Simulation summary

| Crystal | Symmetry | Case | Theory | Remark | Result | lab value |
|---|---|---|---|---|---|---|
| La2BiAlO6 | C2/m, monoclinic | - | SevenNet-0 (machine-learned potential) | without LO-TO splitting | top zone-centre optical mode 597 1/cm | - |
| Ga3YN4 | Amm2, orthorhombic | - | PBE | - | electron effective mass 0.15 m_0 | - |
| CdSiSe2 | P-6m2, hexagonal | -3% uniaxial deformation along [0001], cell otherwise fixed | PBEsol | doubtful | density of electronic states g(E) within roughly 0.2 eV on either side of the Fermi level 0.262 states/eV per atom | - |
| Hg2SSe | Cm, monoclinic | - | PET-OMat-S (machine-learned potential) | - | G_Hill 14.62 GPa; VRH-averaged elastic modulus E 39.54 GPa | - |
| ScZnAlO4 | R3m, rhombohedral | -2.4% (0001) biaxial strain | r2SCAN | - | calculated band gap 3.8 eV | - |
| Be2YN2Cl | P-6m2 | - | HSE06 | - | calculated band gap 2.1 eV | - |
| Al3InP4 | Amm2, orthorhombic | chemically ordered, Imm2 | PBE | - | ΔEf -0.5 eV/atom | - |
| CaCeZr2O7 | Imma, orthorhombic | -1.5% (100) biaxial strain | PBE | - | ΔE vs. the undeformed cell 5.962 meV atom⁻¹; mean in-plane stress (negative in compression) -4.426 GPa | - |
| γ-GaSe | - | +3% (0001) biaxial strain | vdW-DF-cx | without LO-TO splitting | top zone-centre optical mode 296 1/cm | unstrained GaSe (γ, R3m): highest zone-centre phonon 307.4 cm⁻¹ (single crystal, 298 K, A1 mode, Raman scattering) |
| Pb2BiAsO6 | P4/mmm | - | MACE-MPA-0 (machine-learned potential) | without LO-TO splitting | top zone-centre optical mode 560 1/cm | - |
| Cs2CuScI6 | Fm-3m, cubic | - | PBE | without LO-TO splitting | top zone-centre optical mode 175 1/cm | - |
| Mg2CdZnO4 | Pm, monoclinic | - | r2SCAN | - | shortest center-to-vertex distance in the Zn coordination polyhedron 1.941 angstrom; longest Zn bond length in the first coordination shell 1.993 angstrom | - |
| In3AlO6 | R3 | - | SevenNet-0 (machine-learned potential) | - | C44 59.82 GPa; Poisson's ratio from the Hill-averaged bulk and shear moduli 0.323; longitudinal acoustic velocity (polycrystalline average) 6.167 km/s; polycrystalline transverse sound velocity 3.151 km/s; Debye temperature from elastic constants 458.9 K | - |
| Fe2PtNi | Pmm2, orthorhombic | -0.5% (010) biaxial strain | PBEsol | - | magnetization M 1.5 μB per atom | - |
| LiMgNiF6 | P-31c, trigonal | - | PBE+U | - | magnetization M 0.3 μB per atom | - |
| D03-ordered Fe3Al | - | - | LDA | - | density of electronic states g(E) within roughly 0.2 eV on either side of the Fermi level 1.025 states/eV per atom; average electron speed at the Fermi level 2.080 10⁵ m/s; spin polarisation of the electronic states near the Fermi level -3.84 %; max. atomic spin moment ms 2.237 μ_B | ordered moment 2.2 μB (for Fe, Fe site with eight Fe neighbours) |
| K6Si2O7 | P2_1/c, monoclinic | +1.5% (100) biaxial strain | r2SCAN | - | lattice parameter a 6.424 angstrom; unit-cell edge length b 9.002 angstrom; unit-cell edge length c 11.04 angstrom; calculated density 2.578 g/cm³; average nearest-neighbor distance 2.059 angstrom; shortest center-to-vertex distance in the O coordination polyhedron 1.630 angstrom | - |
| YCrO3 | Pm-3m, cubic | - | PBEsol | not the ground state | magnetization M 0.6 μB per atom | - |
| PdNiGe2 | Pmn2_1, orthorhombic | ε_[001] = -1%, uniaxial | PBEsol | - | calculated band gap 0.0 eV | - |
| CuGaI4 | I-4, tetragonal | +0.75% (001) biaxial strain | PBE | doubtful | orientationally averaged effective hole mass (harmonic average) 1.531 m_0 | - |
| MgZn7O8 | C2/m, monoclinic | +1% (001) biaxial strain | PET-OMAD-S (machine-learned potential) | - | volume per atom 10 A^3/atom | - |
| TaMo | Cmmm, orthorhombic | - | PBE | - | calculated density 13.61 g/cm³; average nearest-neighbor distance 2.761 angstrom; lattice parameter a 3.232 angstrom; unit-cell edge length b 4.668 angstrom; unit-cell edge length c 4.477 angstrom; average distance from the Mo site to its 8 nearest neighbors 2.800 angstrom | - |
| Bi6TeSe5 | P3m1, trigonal | +1% (0001) biaxial strain | GFN1-xTB (tight binding) | - | ΔE vs. the undeformed cell 1.147 meV atom⁻¹; mean in-plane stress (negative in compression) 0.668 GPa | - |
| Sn2Si4C3Ge3 | P3m1, trigonal | - | rev-vdW-DF2 | - | volume per atom 18 A^3/atom | - |